{"formula": "InTeI", "sg": "P21/c", "xc": "HSE", "theoretical energy gap [eV]": 2.41}
{"formula": "triclinic GaC2H6TeI", "sg": "P1, triclinic", "xc": "r²SCAN+rVV10", "theoretical energy gap [eV]": 1.53}
{"formula": "triclinic Mg9S8Cl14", "sg": "P-1, triclinic", "xc": "HSE", "theoretical energy gap [eV]": 3.34}
{"formula": "orthorhombic Bi(TeO3)I", "sg": "Pnma, orthorhombic", "xc": "HSE", "theoretical energy gap [eV]": 3.28}
{"formula": "trigonal Ca4Mg2Sb2S3", "sg": "P-3m1, trigonal", "xc": "HSE", "theoretical energy gap [eV]": 1.41}
{"formula": "D023-ZrGa3", "sg": "I4/mmm, tetragonal", "xc": "revTPSS", "theoretical energy gap [eV]": 0.00}
{"formula": "monoclinic CuVO4", "sg": "C2/c, monoclinic", "xc": "r²SCANh", "theoretical energy gap [eV]": 1.58}
{"formula": "trigonal CaCrTeO6", "sg": "P-31c, trigonal", "xc": "HSE", "theoretical energy gap [eV]": 2.78}